DFT results

formula & symmetry & system & functional & energy of substitution [eV] \\
\hline
CrCuBr$_{4}$ & P2/m, No. 10 & substitutional selenium on the bromine site (next to 1 Cr and 2 Cu), 1 in every 16 substituted & rVV10 & 0.95 \\
Si$_{4}$C$_{3}$Ge & Amm2, No. 38 & substitutional phosphorus on the germanium site, 1 in every 4 substituted & DFT (r2SCAN) & -1.70 \\
Al$_{4}$CuNi & P3m1, No. 156 & substitutional germanium on the aluminum site (next to 3 Ni), 1 in every 16 substituted & PET-OMat-S (machine-learned potential) & 0.48 \\
VMoS$_{2}$Se$_{2}$ & P$\bar{6}$m2, No. 187 & substitutional chlorine on the sulfur site, 1 in every 8 substituted & PBE+D3(BJ) & -0.46 \\